DFT results

Al2PAs [R3m]
functional: SCAN
volume per atom: 21.6 Å^3/atom